At the DFT (r2SCAN) level, ZrTa2C3 (No. 71) shows a hyperbolic window width ΔE of 0.00 eV, a C* of 19, a L* of 64, a colour coordinate a* of 16, a b* value of 12 and a lowest plasma energy Ep over electric-field directions of 6.40 eV.

According to DFT (r2SCAN), Pd5B (No. 14) has a hyperbolic window width ΔE of 0.00 eV, a C* of 5, a L* of 81, a colour coordinate a* of 0.00, a b* value of 5 and a lowest plasma energy Ep over electric-field directions of 4.67 eV.

At the DFT (r2SCAN) level, beta-Ta2N shows a hyperbolic window width ΔE of 0.00 eV, a C* of 4, a L* of 77, a colour coordinate a* of -1, a b* value of 4 and a lowest plasma energy Ep over electric-field directions of 3.28 eV.

According to DFT (r2SCAN), LaMgCu2 (No. 194) has a hyperbolic window width ΔE of 0.00 eV, a C* of 8, a L* of 80, a colour coordinate a* of 6, a b* value of 6 and a lowest plasma energy Ep over electric-field directions of 3.10 eV.